First-principles data

amorphous Al2O3 bearing 7.2 OH groups per square nanometer, surface Al atom (bonded to 4 O, and to N of the adsorbate; 1.7 Å below the adsorbate-free surface's top heavy atom) beside intact adsorbed SiMe3(NMe2), at a coverage of 0.90/nm² by r2SCAN ΔSCF on r2SCAN+rVV10 geometries (remark: its lab check passed, but had no case like this; one small patch, and a learned potential made the glass; the surface is metastable, as it has a lower form) -> Al 2p3/2 BE shift from the substrate signal 0.71 eV, Al 2p3/2 initial-state shift vs. the substrate line 0.73 eV, final-state term of ΔEB(Al 2p3/2) relative to the substrate peak -0.02 eV